CsCuGeF6 [C2] was studied in HSE06, where its theoretical minimum vertical gap between the valence and conduction bands equals 3.74 eV and its theoretical fundamental gap including spin–orbit effects equals 3.62 eV.